Relaxed structures from a DFT study of HCOOH adsorbed on Ir(211) precovered with 1.6 hfac per nm²

They can include metastable forms and reference structures, such as a clean host or a free molecule. Learned potentials proposed many of the starting structures, and made any amorphous part.

A slab (C16F18H5Ir120O8), relaxed in rev-vdW-DF2 with the first 60 atoms held:
167
Lattice="13.643 0 0 -2.7286 13.3674 0 0 0 27.5" pbc="T T F"
Ir 6.822 0 6
Ir -0.273 1.337 6
Ir 6.276 2.674 6
Ir -0.819 4.01 6
Ir 5.73 5.347 6
Ir -1.364 6.684 6
Ir 5.184 8.02 6
Ir -1.91 9.357 6
Ir 4.639 10.694 6
Ir -2.456 12.031 6
Ir 2.183 0.446 6.788
Ir 8.732 1.782 6.788
Ir 1.637 3.119 6.788
Ir 8.186 4.456 6.788
Ir 1.091 5.792 6.788
Ir 7.64 7.129 6.788
Ir 0.546 8.466 6.788
Ir 7.094 9.803 6.788
Ir 0 11.139 6.788
Ir 6.549 12.476 6.788
Ir 11.187 0.891 7.575
Ir 4.093 2.228 7.575
Ir 10.642 3.565 7.575
Ir 3.547 4.901 7.575
Ir 10.096 6.238 7.575
Ir 3.002 7.575 7.575
Ir 9.55 8.912 7.575
Ir 2.456 10.248 7.575
Ir 9.004 11.585 7.575
Ir 1.91 12.922 7.575
Ir 0 0 8.363
Ir 6.549 1.337 8.363
Ir -0.546 2.674 8.363
Ir 6.003 4.01 8.363
Ir -1.091 5.347 8.363
Ir 5.457 6.684 8.363
Ir -1.637 8.02 8.363
Ir 4.912 9.357 8.363
Ir -2.183 10.694 8.363
Ir 4.366 12.031 8.363
Ir 9.004 0.446 9.151
Ir 1.91 1.782 9.151
Ir 8.459 3.119 9.151
Ir 1.364 4.456 9.151
Ir 7.913 5.792 9.151
Ir 0.819 7.129 9.151
Ir 7.367 8.466 9.151
Ir 0.273 9.803 9.151
Ir 6.822 11.139 9.151
Ir -0.273 12.476 9.151
Ir 4.366 0.891 9.938
Ir 10.914 2.228 9.938
Ir 3.82 3.565 9.938
Ir 10.369 4.901 9.938
Ir 3.274 6.238 9.938
Ir 9.823 7.575 9.938
Ir 2.729 8.912 9.938
Ir 9.277 10.248 9.938
Ir 2.183 11.585 9.938
Ir 8.732 12.922 9.938
Ir 13.346 1.328 10.716
Ir 6.25 2.665 10.714
Ir 12.8 4.005 10.712
Ir 5.695 5.342 10.713
Ir 12.248 6.684 10.716
Ir 5.158 8.017 10.72
Ir 11.704 9.348 10.717
Ir 4.607 10.687 10.719
Ir 11.154 12.024 10.72
Ir 4.065 13.359 10.716
Ir 8.712 1.774 11.45
Ir 1.619 3.114 11.445
Ir 2.159 0.436 11.452
Ir 8.149 4.445 11.454
Ir 1.059 5.787 11.463
Ir 7.607 7.12 11.464
Ir 0.524 8.467 11.457
Ir 7.065 9.799 11.462
Ir -0.033 11.134 11.459
Ir 6.518 12.472 11.459
Ir 11.195 0.892 12.3
Ir 4.096 2.23 12.265
Ir 10.651 3.56 12.262
Ir 3.562 4.903 12.321
Ir 10.109 6.22 12.293
Ir 3.007 7.59 12.289
Ir 9.547 8.933 12.285
Ir 2.451 10.254 12.337
Ir 9.003 11.602 12.327
Ir 1.918 12.918 12.305
Ir 0.018 0.016 13.144
Ir 6.566 1.344 13.121
Ir -0.53 2.688 13.11
Ir 6.006 4.016 13.114
Ir -1.089 5.345 13.108
Ir 5.457 6.683 13.122
Ir 4.916 9.361 13.12
Ir 11.454 10.691 13.137
Ir 4.372 12.027 13.126
Ir -1.628 8.02 13.151
Ir 8.957 0.425 13.764
Ir 1.866 1.784 13.756
Ir 8.423 3.12 13.758
Ir 1.38 4.45 13.773
Ir 7.918 5.781 13.783
Ir 0.774 7.12 13.76
Ir 7.338 8.458 13.784
Ir 0.228 9.801 13.779
Ir 6.797 11.129 13.781
Ir -0.315 12.456 13.765
Ir 9.723 7.551 14.498
Ir 8.659 12.924 14.543
Ir 4.3 0.887 14.559
Ir 10.856 2.22 14.557
Ir 3.733 3.527 14.566
Ir 10.284 4.89 14.576
Ir 3.22 6.228 14.555
Ir 2.653 8.899 14.614
Ir 9.225 10.212 14.553
Ir 2.106 11.58 14.555
H -2.328 11.51 15.619
C 4.791 1.812 16.401
O 4.358 3.093 16.423
C 11.395 3.133 16.382
O 10.969 4.418 16.408
O 2.925 6.605 16.487
O 5.538 7.919 16.476
C 3.784 0.724 16.603
C 10.383 2.053 16.612
F 7.015 2.652 16.618
F -0.004 3.939 16.567
C 2.486 7.879 16.562
C 3.381 9.018 16.632
O 9.53 10.259 16.637
O -2.247 11.561 16.627
O 1.926 11.836 16.607
O 8.498 13.148 16.597
F 6.753 0.486 16.8
F -0.301 1.781 16.796
F 0.233 7.109 16.794
C 4.846 8.872 16.778
F 5.216 11.251 16.761
H 2.818 1.129 16.941
C 6.174 1.684 17.044
H 9.433 2.468 16.974
C 12.786 3.002 17.016
H 2.965 9.904 17.119
C 10.702 0.758 17.194
C 10.447 10.881 17.204
C 1.386 12.805 17.199
C 1.148 7.964 17.307
F 0.61 9.208 17.285
F 6.835 10 17.531
C 5.505 10.117 17.454
H 10.501 10.881 18.302
F 6.069 1.81 18.392
F 12.687 3.154 18.361
C 10.291 0.472 18.65
F 1.331 7.627 18.606
F 5.014 10.272 18.71
F -0.118 11.775 18.727
C 1.01 12.528 18.667
F 6.343 13.251 18.676
F 8.443 13.008 19.244
F 3.505 0.306 19.335
F 1.994 11.855 19.289
F 10.219 1.607 19.369

A slab (C16F18H5Ir120O8), relaxed in rev-vdW-DF2 with the first 60 atoms held:
167
Lattice="13.643 0 0 -2.7286 13.3674 0 0 0 27.5" pbc="T T F"
Ir 6.822 0 6
Ir -0.273 1.337 6
Ir 6.276 2.674 6
Ir -0.819 4.01 6
Ir 5.73 5.347 6
Ir -1.364 6.684 6
Ir 5.184 8.02 6
Ir -1.91 9.357 6
Ir 4.639 10.694 6
Ir -2.456 12.031 6
Ir 2.183 0.446 6.788
Ir 8.732 1.782 6.788
Ir 1.637 3.119 6.788
Ir 8.186 4.456 6.788
Ir 1.091 5.792 6.788
Ir 7.64 7.129 6.788
Ir 0.546 8.466 6.788
Ir 7.094 9.803 6.788
Ir 0 11.139 6.788
Ir 6.549 12.476 6.788
Ir 11.187 0.891 7.575
Ir 4.093 2.228 7.575
Ir 10.642 3.565 7.575
Ir 3.547 4.901 7.575
Ir 10.096 6.238 7.575
Ir 3.002 7.575 7.575
Ir 9.55 8.912 7.575
Ir 2.456 10.248 7.575
Ir 9.004 11.585 7.575
Ir 1.91 12.922 7.575
Ir 0 0 8.363
Ir 6.549 1.337 8.363
Ir -0.546 2.674 8.363
Ir 6.003 4.01 8.363
Ir -1.091 5.347 8.363
Ir 5.457 6.684 8.363
Ir -1.637 8.02 8.363
Ir 4.912 9.357 8.363
Ir -2.183 10.694 8.363
Ir 4.366 12.031 8.363
Ir 9.004 0.446 9.151
Ir 1.91 1.782 9.151
Ir 8.459 3.119 9.151
Ir 1.364 4.456 9.151
Ir 7.913 5.792 9.151
Ir 0.819 7.129 9.151
Ir 7.367 8.466 9.151
Ir 0.273 9.803 9.151
Ir 6.822 11.139 9.151
Ir -0.273 12.476 9.151
Ir 4.366 0.891 9.938
Ir 10.914 2.228 9.938
Ir 3.82 3.565 9.938
Ir 10.369 4.901 9.938
Ir 3.274 6.238 9.938
Ir 9.823 7.575 9.938
Ir 2.729 8.912 9.938
Ir 9.277 10.248 9.938
Ir 2.183 11.585 9.938
Ir 8.732 12.922 9.938
Ir 13.336 1.33 10.721
Ir 6.242 2.668 10.721
Ir 12.796 4.001 10.718
Ir 5.707 5.338 10.715
Ir 12.252 6.673 10.712
Ir 5.159 8.014 10.713
Ir 11.696 9.351 10.71
Ir 4.608 10.694 10.716
Ir 11.162 12.031 10.718
Ir 4.063 13.361 10.715
Ir 1.071 5.783 11.45
Ir 7.623 7.127 11.447
Ir 2.153 0.444 11.458
Ir 8.698 1.778 11.457
Ir 1.605 3.113 11.46
Ir 8.162 4.448 11.455
Ir 0.506 8.455 11.452
Ir 7.065 9.796 11.458
Ir -0.029 11.13 11.458
Ir 6.526 12.478 11.456
Ir 11.178 0.898 12.34
Ir 4.087 2.245 12.327
Ir 10.648 3.563 12.307
Ir 3.556 4.9 12.298
Ir 10.099 6.237 12.267
Ir 3.01 7.568 12.259
Ir 9.566 8.921 12.335
Ir 2.472 10.23 12.291
Ir 9.014 11.597 12.283
Ir 1.907 12.946 12.281
Ir 6.536 1.337 13.141
Ir -0.542 2.668 13.133
Ir 6.022 4.026 13.146
Ir -1.074 5.354 13.118
Ir 5.467 6.692 13.104
Ir -1.635 8.026 13.113
Ir 4.919 9.354 13.112
Ir -2.176 10.692 13.089
Ir 4.371 12.03 13.143
Ir 10.913 13.365 13.129
Ir 6.779 11.127 13.74
Ir 8.946 0.455 13.775
Ir 1.879 1.77 13.783
Ir 8.417 3.097 13.771
Ir 1.317 4.433 13.763
Ir 7.869 5.798 13.759
Ir 0.782 7.133 13.756
Ir 7.392 8.462 13.771
Ir 0.283 9.79 13.781
Ir -0.3 12.466 13.77
Ir 4.305 0.85 14.55
Ir 3.751 3.566 14.541
Ir 2.083 11.563 14.494
Ir 10.848 2.221 14.56
Ir 10.311 4.895 14.564
Ir 3.208 6.232 14.551
Ir 9.739 7.53 14.568
Ir 2.649 8.902 14.575
Ir 9.224 10.226 14.624
Ir 8.607 12.913 14.611
H 6.421 1.923 15.661
O 10.841 10.924 16.04
C 10.825 5.831 16.396
C 3.749 7.126 16.375
O 10.37 7.108 16.423
O 3.341 8.417 16.403
O 8.225 10.573 16.365
C 8.146 11.913 16.492
O 10.764 2.497 16.619
O 3.555 3.793 16.587
C 9.839 4.731 16.62
C 2.709 6.066 16.608
F -0.607 6.716 16.554
F 5.992 7.914 16.617
C 10.615 12.011 16.617
C 9.363 12.729 16.618
O 4.48 0.913 16.655
O 6.477 2.003 16.671
F -0.819 4.549 16.797
F 5.682 5.754 16.788
F 5.805 11.67 16.842
H 8.873 5.118 16.975
C 12.221 5.742 17.018
H 1.771 6.508 16.963
C 5.128 6.97 17.027
H 12.044 0.298 17.181
F 0.973 0.555 17.25
C 5.439 1.456 17.235
C 10.21 3.454 17.215
C 2.98 4.757 17.166
F -0.71 12 17.221
F 9.393 0.246 17.34
C 6.909 12.285 17.317
C -1.882 12.594 17.476
H 5.452 1.5 18.334
F 12.14 5.904 18.363
F 5.003 7.089 18.376
F 1.558 3.415 18.515
C 2.478 4.403 18.576
F 7.08 11.883 18.601
F 8.554 2.729 18.745
C 9.831 3.191 18.685
F -2.175 12.422 18.788
F 10.638 2.279 19.247
F 1.921 5.461 19.192
F 3.51 3.962 19.335
F 9.887 4.325 19.411

A slab (C16F18H5Ir120O8), relaxed in rev-vdW-DF2 with the first 60 atoms held:
167
Lattice="13.643 0 0 -2.7286 13.3674 0 0 0 27.5" pbc="T T F"
Ir 6.822 0 6
Ir -0.273 1.337 6
Ir 6.276 2.674 6
Ir -0.819 4.01 6
Ir 5.73 5.347 6
Ir -1.364 6.684 6
Ir 5.184 8.02 6
Ir -1.91 9.357 6
Ir 4.639 10.694 6
Ir -2.456 12.031 6
Ir 2.183 0.446 6.788
Ir 8.732 1.782 6.788
Ir 1.637 3.119 6.788
Ir 8.186 4.456 6.788
Ir 1.091 5.792 6.788
Ir 7.64 7.129 6.788
Ir 0.546 8.466 6.788
Ir 7.094 9.803 6.788
Ir 0 11.139 6.788
Ir 6.549 12.476 6.788
Ir 11.187 0.891 7.575
Ir 4.093 2.228 7.575
Ir 10.642 3.565 7.575
Ir 3.547 4.901 7.575
Ir 10.096 6.238 7.575
Ir 3.002 7.575 7.575
Ir 9.55 8.912 7.575
Ir 2.456 10.248 7.575
Ir 9.004 11.585 7.575
Ir 1.91 12.922 7.575
Ir 0 0 8.363
Ir 6.549 1.337 8.363
Ir -0.546 2.674 8.363
Ir 6.003 4.01 8.363
Ir -1.091 5.347 8.363
Ir 5.457 6.684 8.363
Ir -1.637 8.02 8.363
Ir 4.912 9.357 8.363
Ir -2.183 10.694 8.363
Ir 4.366 12.031 8.363
Ir 9.004 0.446 9.151
Ir 1.91 1.782 9.151
Ir 8.459 3.119 9.151
Ir 1.364 4.456 9.151
Ir 7.913 5.792 9.151
Ir 0.819 7.129 9.151
Ir 7.367 8.466 9.151
Ir 0.273 9.803 9.151
Ir 6.822 11.139 9.151
Ir -0.273 12.476 9.151
Ir 4.366 0.891 9.938
Ir 10.914 2.228 9.938
Ir 3.82 3.565 9.938
Ir 10.369 4.901 9.938
Ir 3.274 6.238 9.938
Ir 9.823 7.575 9.938
Ir 2.729 8.912 9.938
Ir 9.277 10.248 9.938
Ir 2.183 11.585 9.938
Ir 8.732 12.922 9.938
Ir 13.342 1.325 10.716
Ir 6.251 2.667 10.713
Ir 12.796 4.003 10.709
Ir 5.699 5.341 10.715
Ir 12.244 6.677 10.712
Ir 5.157 8.013 10.716
Ir 11.708 9.356 10.716
Ir 4.602 10.686 10.715
Ir 11.152 12.023 10.724
Ir 4.067 13.364 10.714
Ir 1.611 3.111 11.445
Ir 8.161 4.451 11.449
Ir 2.15 0.438 11.455
Ir 8.712 1.773 11.455
Ir 1.057 5.779 11.459
Ir 7.62 7.124 11.456
Ir 0.522 8.462 11.453
Ir 7.066 9.801 11.461
Ir -0.027 11.133 11.457
Ir 6.513 12.47 11.462
Ir 11.193 0.886 12.304
Ir 4.089 2.223 12.28
Ir 10.647 3.562 12.263
Ir 3.56 4.882 12.309
Ir 10.112 6.244 12.333
Ir 3.009 7.562 12.283
Ir 9.564 8.924 12.279
Ir 2.463 10.261 12.328
Ir 8.997 11.585 12.344
Ir 1.91 12.926 12.268
Ir 0.016 0.001 13.146
Ir 6.567 1.344 13.116
Ir -0.545 2.67 13.1
Ir 6.013 4.014 13.11
Ir -1.077 5.351 13.122
Ir 5.48 6.679 13.12
Ir -1.631 8.026 13.091
Ir 4.92 9.359 13.113
Ir 11.459 10.684 13.122
Ir 4.346 12.026 13.125
Ir 7.335 8.453 13.738
Ir 8.96 0.419 13.772
Ir 1.867 1.785 13.762
Ir 8.415 3.12 13.762
Ir 1.331 4.431 13.769
Ir 7.934 5.781 13.772
Ir 0.783 7.12 13.766
Ir 0.287 9.806 13.783
Ir 6.767 11.151 13.78
Ir -0.318 12.456 13.758
Ir 3.749 3.532 14.534
Ir 3.216 6.234 14.547
Ir 4.319 0.889 14.561
Ir 10.854 2.22 14.555
Ir 10.29 4.853 14.564
Ir 9.771 7.546 14.616
Ir 2.636 8.88 14.562
Ir 9.167 10.24 14.621
Ir 2.108 11.595 14.581
Ir 8.666 12.914 14.562
O 11.325 8.136 16.057
C 3.908 7.2 16.286
O 8.711 7.903 16.334
C 5.222 1.181 16.448
C 11.404 3.151 16.377
O 10.982 4.437 16.398
O 3.463 8.441 16.363
C 4.194 0.092 16.513
O 4.339 3.448 16.527
C 8.683 9.243 16.474
O 1.903 12.178 16.506
H 6.236 0.778 16.581
C 10.382 2.084 16.609
F 0.003 3.96 16.57
H 4.963 7.027 16.554
C 9.943 10.01 16.624
O 8.545 13.202 16.625
C 11.127 9.194 16.703
F -0.297 1.799 16.763
O 3.007 6.227 16.836
F 6.349 9.058 16.881
F -0.814 12.872 16.892
C 5.066 2.52 16.991
H 9.435 2.507 16.966
C 12.795 3.009 17.005
H 3.516 5.417 17.083
F -0.243 9.789 17.088
C 10.701 0.795 17.198
H 9.918 10.929 17.212
C 7.482 9.639 17.339
C 2.94 0.245 17.374
F 2.52 1.531 17.448
F 7.271 10.966 17.383
F 7.228 3.145 17.72
C -1.403 9.528 17.726
C 5.96 2.92 18.173
F 12.699 3.145 18.354
F -1.212 8.475 18.542
F -1.723 10.598 18.479
F 8.913 0.081 18.563
C 10.199 0.523 18.63
F 7.674 9.21 18.611
F 0.458 13.194 18.636
F 5.529 4.046 18.766
F 6.022 1.94 19.093
F 8.21 12.966 19.255
F 10.202 1.652 19.368

A slab (C16F18H5Ir120O8), relaxed in rev-vdW-DF2 with the first 60 atoms held:
167
Lattice="13.643 0 0 -2.7286 13.3674 0 0 0 27.5" pbc="T T F"
Ir 6.822 0 6
Ir -0.273 1.337 6
Ir 6.276 2.674 6
Ir -0.819 4.01 6
Ir 5.73 5.347 6
Ir -1.364 6.684 6
Ir 5.184 8.02 6
Ir -1.91 9.357 6
Ir 4.639 10.694 6
Ir -2.456 12.031 6
Ir 2.183 0.446 6.788
Ir 8.732 1.782 6.788
Ir 1.637 3.119 6.788
Ir 8.186 4.456 6.788
Ir 1.091 5.792 6.788
Ir 7.64 7.129 6.788
Ir 0.546 8.466 6.788
Ir 7.094 9.803 6.788
Ir 0 11.139 6.788
Ir 6.549 12.476 6.788
Ir 11.187 0.891 7.575
Ir 4.093 2.228 7.575
Ir 10.642 3.565 7.575
Ir 3.547 4.901 7.575
Ir 10.096 6.238 7.575
Ir 3.002 7.575 7.575
Ir 9.55 8.912 7.575
Ir 2.456 10.248 7.575
Ir 9.004 11.585 7.575
Ir 1.91 12.922 7.575
Ir 0 0 8.363
Ir 6.549 1.337 8.363
Ir -0.546 2.674 8.363
Ir 6.003 4.01 8.363
Ir -1.091 5.347 8.363
Ir 5.457 6.684 8.363
Ir -1.637 8.02 8.363
Ir 4.912 9.357 8.363
Ir -2.183 10.694 8.363
Ir 4.366 12.031 8.363
Ir 9.004 0.446 9.151
Ir 1.91 1.782 9.151
Ir 8.459 3.119 9.151
Ir 1.364 4.456 9.151
Ir 7.913 5.792 9.151
Ir 0.819 7.129 9.151
Ir 7.367 8.466 9.151
Ir 0.273 9.803 9.151
Ir 6.822 11.139 9.151
Ir -0.273 12.476 9.151
Ir 4.366 0.891 9.938
Ir 10.914 2.228 9.938
Ir 3.82 3.565 9.938
Ir 10.369 4.901 9.938
Ir 3.274 6.238 9.938
Ir 9.823 7.575 9.938
Ir 2.729 8.912 9.938
Ir 9.277 10.248 9.938
Ir 2.183 11.585 9.938
Ir 8.732 12.922 9.938
Ir 13.347 1.328 10.717
Ir 6.247 2.667 10.716
Ir 12.8 4.002 10.712
Ir 5.699 5.34 10.721
Ir 12.247 6.681 10.716
Ir 5.163 8.011 10.725
Ir 11.706 9.349 10.717
Ir 4.618 10.682 10.713
Ir 11.152 12.028 10.714
Ir 4.06 13.363 10.718
Ir 8.157 4.448 11.443
Ir 0.524 8.457 11.449
Ir 2.154 0.437 11.458
Ir 8.703 1.771 11.451
Ir 1.616 3.116 11.453
Ir 1.055 5.787 11.459
Ir 7.614 7.128 11.48
Ir 7.076 9.786 11.481
Ir -0.039 11.13 11.455
Ir 6.518 12.466 11.456
Ir 11.195 0.897 12.298
Ir 4.102 2.215 12.288
Ir 10.644 3.567 12.265
Ir 3.548 4.934 12.305
Ir 10.106 6.24 12.313
Ir 3.008 7.591 12.307
Ir 9.549 8.912 12.285
Ir 2.462 10.25 12.266
Ir 9.009 11.607 12.321
Ir 1.918 12.914 12.312
Ir 0.017 0.004 13.138
Ir -0.532 2.675 13.117
Ir 5.997 4.006 13.139
Ir 12.544 5.345 13.11
Ir 5.471 6.679 13.122
Ir -1.617 8.027 13.132
Ir 4.92 9.359 13.116
Ir -2.184 10.706 13.114
Ir 4.369 12.016 13.116
Ir 6.558 1.33 13.162
Ir 8.964 0.413 13.759
Ir 1.882 1.784 13.773
Ir 8.407 3.111 13.757
Ir 1.344 4.447 13.774
Ir 7.908 5.734 13.762
Ir 0.775 7.105 13.763
Ir 7.356 8.457 13.84
Ir 0.226 9.799 13.751
Ir 6.816 11.141 13.777
Ir -0.283 12.473 13.78
Ir 3.718 3.549 14.501
Ir 9.229 10.252 14.549
Ir 2.079 11.54 14.546
Ir 4.3 0.909 14.553
Ir 10.844 2.216 14.556
Ir 10.284 4.848 14.556
Ir 3.195 6.216 14.562
Ir 9.801 7.545 14.586
Ir 2.652 8.904 14.582
Ir 8.664 12.925 14.554
H 6.731 0.93 15.636
O 6.926 8.057 15.946
C 11.297 3.122 16.416
O 10.863 4.407 16.436
C 9.972 8.603 16.477
C 2.966 9.842 16.482
O 9.448 9.846 16.491
O 2.49 11.116 16.46
O 4.551 0.78 16.649
O 6.826 0.828 16.643
C 10.28 2.041 16.591
O 2.893 6.45 16.611
C 9.153 7.39 16.637
C 2.006 8.709 16.58
F 5.266 10.489 16.644
O 8.395 13.133 16.599
F -0.112 3.929 16.652
C 7.711 7.379 16.652
F -1.478 9.524 16.697
H 0.99 9.049 16.826
F 13.224 1.774 16.887
H 9.309 2.454 16.897
F 11.962 7.373 17.043
C 12.668 2.99 17.085
C 5.658 0.729 17.215
C 10.548 0.73 17.165
F 5.818 6.026 17.232
H 9.63 6.577 17.192
C 2.333 7.414 17.181
C 11.338 8.565 17.176
C 4.28 9.81 17.262
F 4.702 8.547 17.491
C 7.037 6.396 17.647
F 7.783 5.273 17.8
H 5.704 0.597 18.304
F 12.529 3.156 18.428
F 11.183 8.795 18.504
F 4.091 10.392 18.476
F 6.398 12.765 18.529
C 10.03 0.401 18.579
F 0.736 6.395 18.601
C 1.874 7.126 18.624
F 6.924 6.984 18.86
F 9.433 1.472 19.147
F 2.808 6.437 19.299
F 1.622 8.274 19.286
F 11.048 0.014 19.37
